DFT results

DFT (PBEsol) predicts that Si2SO3 (P1) (P1-ordered, unlike-pair fraction 42%) has a relative energy taking the C2 atomic ordering with 54% unlike-species pairs as zero of 7.130 meV per atom.